Calculations on ordered IrRh₂Al₁.₅Ga₁.₅ (space group No. 47) (SL with (m, n) = (1, 1)) with PBEsol yield a bulk modulus B_0 of 225 GPa.

Calculations on copper scandium aluminum oxide (Cu₂ScAlO₄) (space group No. 166) (SL with (m, n) = (1, 1)) with BLYP yield a bulk modulus B_0 of 132 GPa.